Relaxed structures from a DFT study of the Ga vacancy at the Sb core of the 90° Shockley partial in GaSb (F-43m)

They can include metastable forms and reference structures, such as a clean host or a free molecule. Learned potentials proposed many of the starting structures, and made any amorphous part.

The defect in the dipole's cell (Ga287Sb288, charge -1), relaxed in r2SCAN:
575
Lattice="21.2393 -21.3152 0.0118 23.7565 21.3152 -0.032 0 0 17.3492" pbc="T T T"
Ga 24.578 -17.306 0.008
Sb 24.476 -14.647 0.006
Ga 19.445 -13.771 0.005
Ga 26.944 -13.708 0.004
Sb 11.875 -11.112 0.012
Sb 19.428 -11.102 0.005
Sb 26.921 -11.065 0.002
Ga 21.938 -10.213 0.005
Sb 21.984 -7.55 0.008
Sb 29.447 -7.538 0
Ga 16.979 -6.651 -0.001
Ga 24.493 -6.654 0.005
Ga 9.308 -6.619 0.011
Ga 31.94 -6.65 0.02
Sb 17.107 -3.985 -0.005
Sb 24.624 -3.994 0.008
Sb 32.031 -4 0.016
Sb 9.217 -3.949 0.014
Ga 4.146 -3.099 0.013
Ga 19.66 -3.111 0.004
Ga 27.137 -3.088 0
Sb 20.018 -0.461 0.004
Ga 1.215 0.448 0.024
Ga 22.536 0.451 -0.01
Sb 22.861 3.099 0
Sb 15.519 3.235 0.001
Ga 25.389 4.003 -0.001
Ga 17.999 4.054 0.003
Sb 33.087 6.581 0.01
Sb 18.071 6.688 0.007
Sb 25.507 6.664 -0.001
Ga 28.032 7.544 -0.001
Ga 35.61 7.497 -0.022
Ga 20.559 7.559 -0.001
Sb 13.123 10.193 -0.013
Sb 20.581 10.205 0.002
Sb 28.067 10.212 -0.004
Ga 15.611 11.052 0.027
Ga 23.067 11.105 -0.008
Ga 30.585 11.1 0.006
Sb 23.026 13.762 -0.012
Sb 30.558 13.774 -0.01
Ga 18.059 14.57 -0.012
Ga 25.518 14.656 -0.016
Sb 25.408 17.315 -0.024
Ga 20.395 18.181 -0.026
Sb 3.762 -0.443 0.093
Ga 8.594 0.437 0.075
Sb 15.582 13.687 0.065
Ga 34.52 -3.096 0.174
Ga 14.951 0.673 0.337
Sb 35.11 -0.5 0.539
Ga 12.659 0.664 1.337
Sb 37.626 -0.683 1.937
Sb 13.231 -3.859 2.004
Sb 11.871 3.156 2.026
Sb 30.626 -11.088 2.148
Ga 13.173 -6.553 2.092
Ga 15.86 -3.046 2.144
Sb 31.14 -0.488 2.134
Ga 26.283 0.456 2.11
Ga 42.46 0.45 2.097
Ga 36.878 3.812 2.135
Ga 7.02 4.062 2.12
Ga 14.285 4.146 2.134
Sb 36.868 6.539 2.141
Ga 9.41 7.599 2.101
Sb 21.65 17.289 2.142
Ga 24.117 18.195 2.14
Sb 23.743 20.851 2.137
Sb 18.346 -18.209 2.152
Ga 20.838 -17.306 2.169
Sb 20.728 -14.649 2.169
Sb 28.18 -14.614 2.153
Ga 15.63 -13.815 2.168
Ga 23.222 -13.76 2.17
Sb 15.642 -11.119 2.165
Sb 23.191 -11.102 2.169
Ga 33.126 -10.268 2.163
Ga 10.622 -10.172 2.184
Ga 18.163 -10.216 2.176
Ga 25.682 -10.2 2.173
Sb 33.119 -7.642 2.167
Sb 10.636 -7.468 2.174
Sb 18.21 -7.539 2.185
Sb 25.719 -7.548 2.172
Ga 20.739 -6.661 2.178
Ga 28.215 -6.662 2.165
Sb 5.456 -3.963 2.19
Sb 20.872 -3.996 2.187
Sb 28.324 -4.01 2.166
Ga 38.007 -3.287 2.171
Ga 23.402 -3.096 2.173
Ga 30.822 -3.138 2.179
Ga 7.965 -3.019 2.225
Sb 16.413 -0.427 2.245
Sb 23.732 -0.446 2.164
Ga 18.91 0.444 2.207
Ga 5.074 0.462 2.242
Sb 34.251 2.968 2.247
Sb 4.583 3.106 2.166
Sb 19.152 3.101 2.175
Sb 26.636 3.104 2.161
Ga 21.652 3.994 2.172
Ga 29.209 3.963 2.162
Sb 29.296 6.641 2.164
Sb 21.77 6.65 2.168
Sb 14.349 6.759 2.171
Ga 31.845 7.494 2.188
Ga 16.847 7.559 2.176
Ga 24.27 7.556 2.167
Sb 16.855 10.193 2.19
Sb 24.31 10.217 2.164
Sb 31.868 10.197 2.17
Ga 19.337 11.079 2.172
Ga 26.815 11.114 2.162
Sb 19.295 13.722 2.169
Sb 26.791 13.78 2.156
Ga 21.764 14.636 2.157
Ga 29.298 14.685 2.161
Ga 35.592 -6.778 2.267
Sb 35.548 -4.151 2.351
Sb 7.666 -0.354 2.41
Ga 33.657 0.325 2.563
Sb 12.669 -0.374 3.87
Ga 12.076 -2.974 4.225
Sb 41.225 -0.469 4.24
Ga 38.65 0.434 4.181
Ga 10.665 4.111 4.224
Sb 22.103 -18.205 4.337
Ga 24.581 -17.305 4.345
Sb 16.952 -14.662 4.332
Sb 24.466 -14.655 4.34
Ga 19.46 -13.769 4.338
Ga 26.945 -13.763 4.337
Sb 11.879 -11.117 4.347
Sb 19.438 -11.104 4.339
Sb 26.901 -11.117 4.337
Ga 14.388 -10.168 4.323
Ga 21.946 -10.217 4.339
Ga 29.384 -10.243 4.324
Sb 21.99 -7.556 4.34
Sb 29.386 -7.612 4.335
Sb 14.411 -7.469 4.3
Ga 31.887 -6.83 4.338
Ga 24.494 -6.654 4.339
Sb 31.887 -4.216 4.339
Sb 24.623 -3.999 4.338
Ga 4.114 -3.111 4.343
Ga 27.133 -3.105 4.333
Sb 3.741 -0.453 4.339
Sb 27.404 -0.451 4.316
Ga 29.903 0.438 4.253
Ga 1.224 0.456 4.308
Sb 15.437 3.105 4.28
Sb 22.872 3.099 4.339
Sb 38.292 3.081 4.295
Sb 8.195 3.231 4.323
Ga 17.925 3.982 4.336
Ga 25.4 4.001 4.331
Ga 40.811 3.987 4.291
Sb 18.038 6.637 4.343
Sb 10.649 6.741 4.256
Sb 25.521 6.667 4.33
Ga 20.531 7.524 4.335
Ga 35.624 7.491 4.319
Ga 13.124 7.606 4.338
Ga 28.046 7.559 4.327
Sb 13.116 10.23 4.343
Sb 20.567 10.175 4.333
Sb 28.092 10.235 4.325
Ga 23.052 11.09 4.332
Ga 30.616 11.143 4.329
Sb 23.016 13.747 4.324
Sb 30.623 13.835 4.321
Ga 18.059 14.584 4.348
Ga 25.504 14.643 4.32
Sb 25.386 17.301 4.31
Ga 20.407 18.195 4.309
Ga 16.957 -6.611 4.351
Ga 9.39 -6.501 4.352
Sb 39.221 -4.088 4.36
Sb 17.052 -3.936 4.364
Sb 9.413 -3.787 4.355
Ga 19.628 -3.088 4.353
Sb 19.995 -0.44 4.43
Ga 15.153 0.431 4.395
Ga 22.548 0.448 4.372
Sb 30.441 3.062 4.358
Ga 33.071 3.877 4.432
Sb 33.088 6.581 4.391
Ga 15.62 11.041 4.365
Sb 15.599 13.668 4.399
Ga 34.305 -3.279 4.542
Ga 8.781 0.664 4.68
Sb 33.801 -0.695 5.076
Ga 11.065 0.653 5.689
Sb 31.159 -0.66 6.299
Sb 37.671 -0.513 6.422
Ga 42.491 0.45 6.404
Sb 11.816 3.143 6.373
Ga 9.418 7.582 6.445
Sb 18.338 -18.211 6.502
Ga 20.833 -17.314 6.509
Sb 20.724 -14.654 6.512
Sb 28.176 -14.608 6.522
Ga 15.689 -13.757 6.504
Ga 23.219 -13.769 6.513
Sb 15.668 -11.08 6.49
Sb 23.183 -11.111 6.512
Sb 30.628 -11.096 6.491
Ga 10.625 -10.175 6.516
Ga 18.187 -10.201 6.506
Ga 25.673 -10.216 6.505
Ga 33.116 -10.241 6.525
Sb 25.7 -7.567 6.511
Sb 33.111 -7.616 6.536
Sb 10.636 -7.474 6.517
Sb 18.23 -7.536 6.503
Ga 20.755 -6.658 6.508
Ga 28.195 -6.703 6.508
Ga 13.17 -6.556 6.489
Sb 28.265 -4.061 6.515
Sb 5.43 -3.994 6.502
Sb 20.889 -3.999 6.507
Sb 13.219 -3.86 6.478
Ga 30.757 -3.262 6.497
Ga 37.964 -3.178 6.504
Ga 23.42 -3.101 6.511
Ga 7.926 -3.045 6.502
Sb 23.771 -0.454 6.526
Ga 4.844 0.456 6.546
Ga 26.288 0.471 6.514
Sb 4.578 3.119 6.505
Sb 19.126 3.09 6.509
Sb 26.627 3.118 6.509
Ga 14.302 4.009 6.465
Ga 21.64 3.98 6.502
Ga 29.183 3.995 6.501
Ga 37.031 3.967 6.514
Ga 7.028 4.072 6.518
Sb 21.762 6.64 6.502
Sb 36.938 6.642 6.494
Sb 14.327 6.661 6.488
Sb 29.286 6.664 6.505
Ga 16.818 7.525 6.511
Ga 24.265 7.542 6.497
Ga 31.826 7.537 6.53
Sb 16.844 10.168 6.53
Sb 24.306 10.204 6.496
Sb 31.86 10.223 6.507
Ga 19.332 11.048 6.502
Ga 26.811 11.098 6.492
Sb 19.307 13.691 6.497
Sb 26.779 13.761 6.486
Ga 21.768 14.638 6.491
Ga 29.283 14.66 6.481
Sb 21.66 17.297 6.48
Ga 24.128 18.205 6.481
Sb 23.799 20.868 6.456
Ga 35.603 -6.798 6.582
Ga 15.814 -3.008 6.555
Sb 7.328 -0.428 6.607
Ga 18.681 0.448 6.588
Sb 34.511 3.046 6.624
Sb 35.567 -4.172 6.656
Sb 16.076 -0.347 6.739
Ga 35.242 0.469 6.959
Sb 11.063 -0.406 8.201
Ga 38.898 0.42 8.548
Sb 14.445 -7.516 8.637
Sb 39.215 -4.113 8.645
Ga 11.718 -3.002 8.55
Sb 27.583 -0.453 8.622
Sb 41.387 -0.472 8.611
Ga 30.186 0.442 8.608
Sb 30.481 3.093 8.647
Ga 10.68 4.091 8.559
Sb 10.641 6.721 8.613
Sb 25.412 17.315 8.649
Sb 22.1 -18.207 8.683
Ga 24.577 -17.307 8.684
Sb 16.957 -14.649 8.681
Sb 24.474 -14.649 8.682
Ga 19.464 -13.757 8.684
Ga 26.942 -13.712 8.678
Sb 11.88 -11.104 8.69
Sb 19.437 -11.091 8.682
Sb 26.916 -11.07 8.678
Ga 14.401 -10.199 8.665
Ga 21.946 -10.206 8.682
Ga 29.41 -10.197 8.66
Sb 29.434 -7.553 8.678
Sb 21.988 -7.545 8.685
Ga 24.497 -6.652 8.684
Ga 31.928 -6.681 8.701
Ga 9.308 -6.619 8.684
Ga 16.983 -6.647 8.675
Sb 9.216 -3.95 8.688
Sb 17.11 -3.983 8.671
Sb 24.627 -3.991 8.687
Sb 31.982 -4.033 8.711
Ga 4.15 -3.099 8.686
Ga 19.663 -3.109 8.68
Ga 27.142 -3.091 8.688
Sb 20.021 -0.461 8.681
Ga 8.591 0.437 8.748
Ga 1.222 0.45 8.701
Ga 22.54 0.451 8.671
Sb 38.326 3.049 8.681
Sb 8.258 3.116 8.657
Sb 22.86 3.099 8.675
Sb 15.517 3.235 8.675
Ga 25.386 4.005 8.675
Ga 40.82 4 8.66
Ga 17.996 4.054 8.677
Sb 33.095 6.597 8.688
Sb 18.069 6.688 8.681
Sb 25.504 6.665 8.672
Ga 28.027 7.547 8.673
Ga 35.626 7.509 8.668
Ga 13.128 7.564 8.654
Ga 20.558 7.556 8.672
Sb 13.122 10.195 8.666
Sb 20.583 10.2 8.673
Sb 28.066 10.214 8.667
Ga 15.613 11.047 8.702
Ga 23.068 11.104 8.664
Ga 30.581 11.107 8.673
Sb 15.588 13.682 8.744
Sb 23.03 13.761 8.66
Sb 30.557 13.778 8.66
Ga 18.063 14.565 8.654
Ga 25.52 14.656 8.657
Ga 20.405 18.177 8.65
Sb 3.767 -0.443 8.767
Ga 33.091 3.895 8.751
Ga 34.492 -3.249 8.882
Ga 14.95 0.673 9.012
Sb 35 -0.666 9.398
Ga 12.658 0.664 10.009
Sb 37.645 -0.676 10.596
Sb 13.23 -3.857 10.678
Sb 11.87 3.156 10.7
Sb 28.181 -14.612 10.829
Ga 23.227 -13.756 10.848
Sb 15.644 -11.115 10.843
Sb 23.195 -11.099 10.847
Sb 30.627 -11.085 10.826
Ga 33.126 -10.262 10.844
Sb 10.636 -7.464 10.849
Ga 28.221 -6.656 10.847
Ga 13.174 -6.55 10.768
Ga 38.007 -3.294 10.832
Ga 15.86 -3.045 10.818
Sb 23.749 -0.446 10.838
Ga 26.309 0.454 10.794
Ga 42.494 0.457 10.812
Sb 4.583 3.107 10.842
Sb 19.151 3.102 10.848
Sb 26.641 3.106 10.83
Ga 21.651 3.995 10.847
Ga 29.213 3.965 10.845
Ga 7.02 4.063 10.795
Ga 14.284 4.146 10.809
Sb 36.875 6.546 10.831
Sb 29.294 6.645 10.831
Sb 21.769 6.651 10.843
Sb 14.349 6.759 10.846
Ga 9.412 7.599 10.778
Ga 24.269 7.557 10.842
Sb 24.31 10.218 10.838
Sb 31.863 10.216 10.837
Ga 19.34 11.075 10.84
Ga 26.815 11.115 10.835
Sb 19.3 13.716 10.835
Sb 26.791 13.78 10.83
Ga 21.77 14.632 10.829
Ga 29.298 14.685 10.835
Sb 21.658 17.284 10.818
Ga 24.124 18.193 10.815
Sb 23.766 20.851 10.825
Sb 18.359 -18.206 10.855
Ga 20.849 -17.302 10.855
Sb 20.733 -14.646 10.851
Ga 15.636 -13.81 10.852
Ga 10.623 -10.166 10.861
Ga 18.166 -10.213 10.854
Ga 25.686 -10.196 10.85
Sb 33.119 -7.633 10.857
Sb 18.213 -7.537 10.861
Sb 25.724 -7.544 10.851
Ga 20.741 -6.659 10.855
Sb 5.457 -3.963 10.864
Sb 20.875 -3.994 10.864
Sb 28.334 -4.003 10.854
Ga 23.406 -3.094 10.853
Ga 30.835 -3.13 10.899
Ga 7.965 -3.019 10.9
Sb 31.193 -0.484 10.858
Sb 16.413 -0.426 10.919
Ga 18.908 0.444 10.881
Ga 5.075 0.462 10.918
Ga 36.893 3.822 10.855
Ga 31.835 7.522 10.858
Ga 16.848 7.558 10.852
Sb 16.857 10.191 10.866
Ga 35.601 -6.799 10.953
Sb 34.264 2.996 10.98
Sb 35.558 -4.173 11.083
Sb 7.667 -0.354 11.084
Ga 33.674 0.377 11.458
Sb 12.669 -0.373 12.544
Ga 12.075 -2.973 12.899
Sb 41.206 -0.482 12.914
Ga 10.666 4.109 12.9
Sb 10.65 6.741 12.932
Sb 22.111 -18.203 13.021
Ga 24.589 -17.3 13.023
Sb 16.94 -14.677 13.016
Sb 24.473 -14.647 13.017
Ga 19.45 -13.777 13.017
Ga 26.953 -13.751 13.013
Sb 11.879 -11.112 13.023
Sb 19.434 -11.11 13.016
Sb 26.914 -11.101 13.014
Ga 14.386 -10.167 13.001
Ga 21.943 -10.219 13.016
Ga 29.4 -10.217 13.001
Sb 21.991 -7.557 13.017
Sb 29.415 -7.577 13.014
Sb 14.411 -7.468 12.975
Ga 31.915 -6.762 13.027
Ga 24.496 -6.652 13.017
Ga 16.956 -6.612 13.027
Ga 9.389 -6.5 13.027
Sb 31.969 -4.134 13.046
Sb 39.228 -4.104 13.021
Sb 24.629 -3.996 13.016
Sb 17.051 -3.936 13.038
Sb 9.412 -3.786 13.03
Ga 4.116 -3.113 13.02
Ga 19.626 -3.087 13.027
Ga 27.139 -3.097 13.019
Sb 3.749 -0.453 13.021
Sb 27.441 -0.447 12.997
Ga 22.551 0.448 13.041
Ga 29.951 0.446 12.984
Ga 38.598 0.365 12.959
Ga 1.236 0.457 12.997
Sb 38.268 3.032 13.009
Sb 15.438 3.106 12.954
Sb 22.874 3.101 13.011
Sb 30.454 3.083 13.026
Sb 8.195 3.232 12.998
Ga 17.927 3.983 13.011
Ga 25.403 4 13.003
Ga 40.78 3.969 12.981
Sb 18.04 6.638 13.018
Sb 33.072 6.626 13.047
Sb 25.522 6.667 13.003
Ga 20.532 7.527 13.01
Ga 35.615 7.496 13.006
Ga 13.125 7.604 13.013
Ga 28.047 7.559 13.001
Sb 13.118 10.23 13.019
Sb 20.567 10.179 13.008
Sb 28.091 10.235 12.999
Ga 15.623 11.037 13.043
Ga 23.053 11.089 13.006
Ga 30.613 11.146 13.005
Sb 23.015 13.746 13
Sb 30.621 13.837 12.997
Ga 18.066 14.579 13.01
Ga 25.505 14.641 12.996
Sb 25.387 17.299 12.988
Ga 20.411 18.19 12.981
Sb 19.997 -0.44 13.101
Ga 15.154 0.432 13.068
Sb 15.604 13.663 13.087
Ga 34.368 -3.087 13.237
Ga 33.076 3.942 13.181
Ga 8.781 0.664 13.355
Sb 34.18 -0.47 13.995
Ga 11.065 0.653 14.362
Sb 31.299 -0.576 15.004
Sb 11.819 3.143 15.049
Sb 37.384 -0.596 15.069
Ga 42.472 0.436 15.08
Ga 14.304 4.008 15.14
Ga 9.421 7.585 15.12
Sb 23.788 20.866 15.131
Sb 18.33 -18.221 15.179
Ga 20.826 -17.317 15.186
Sb 20.721 -14.657 15.188
Sb 28.179 -14.604 15.197
Ga 15.637 -13.799 15.177
Ga 23.218 -13.767 15.188
Sb 15.648 -11.108 15.164
Sb 23.187 -11.107 15.187
Sb 30.63 -11.09 15.166
Ga 10.622 -10.175 15.191
Ga 18.169 -10.219 15.18
Ga 25.678 -10.205 15.179
Ga 33.118 -10.236 15.199
Sb 25.713 -7.555 15.185
Sb 33.118 -7.608 15.211
Sb 10.634 -7.473 15.192
Sb 18.222 -7.548 15.177
Ga 20.747 -6.666 15.182
Ga 28.209 -6.674 15.183
Ga 13.168 -6.556 15.164
Sb 5.43 -3.996 15.18
Sb 20.883 -4.004 15.18
Sb 28.306 -4.031 15.19
Sb 13.219 -3.86 15.152
Ga 30.791 -3.162 15.179
Ga 38.005 -3.157 15.164
Ga 23.414 -3.103 15.184
Ga 7.926 -3.045 15.178
Ga 15.813 -3.009 15.229
Sb 23.769 -0.455 15.195
Ga 4.848 0.457 15.227
Ga 26.286 0.468 15.181
Sb 34.35 2.799 15.23
Sb 4.583 3.12 15.182
Sb 19.129 3.091 15.184
Sb 26.624 3.116 15.18
Ga 36.841 3.844 15.172
Ga 21.643 3.982 15.176
Ga 29.18 3.993 15.17
Ga 7.032 4.074 15.194
Sb 21.764 6.644 15.178
Sb 36.888 6.563 15.165
Sb 14.329 6.66 15.162
Sb 29.285 6.664 15.178
Ga 16.82 7.525 15.187
Ga 24.269 7.542 15.172
Ga 31.824 7.542 15.208
Sb 16.845 10.168 15.209
Sb 24.306 10.205 15.172
Sb 31.857 10.228 15.183
Ga 19.333 11.054 15.178
Ga 26.813 11.096 15.169
Sb 19.302 13.696 15.174
Sb 26.779 13.76 15.163
Ga 21.765 14.637 15.167
Ga 29.284 14.657 15.16
Sb 21.654 17.293 15.157
Ga 24.124 18.204 15.156
Ga 35.6 -6.772 15.258
Sb 35.585 -4.153 15.324
Sb 7.331 -0.427 15.284
Ga 18.681 0.448 15.26
Sb 16.076 -0.347 15.412
Sb 11.065 -0.406 16.875
Ga 38.77 0.35 17.134
Ga 11.72 -3.003 17.225
Ga 30.149 0.441 17.225
Ga 10.682 4.091 17.234
Sb 16.936 -14.672 17.346
Ga 14.394 -10.206 17.336
Ga 29.414 -10.185 17.334
Sb 14.442 -7.52 17.31
Sb 39.207 -4.117 17.325
Sb 41.312 -0.48 17.254
Sb 27.56 -0.449 17.3
Sb 38.264 3.002 17.304
Sb 8.26 3.117 17.332
Sb 30.461 3.09 17.322
Ga 33.082 3.869 17.325
Ga 40.761 3.971 17.316
Sb 10.641 6.721 17.286
Ga 13.129 7.562 17.326
Sb 22.102 -18.207 17.354
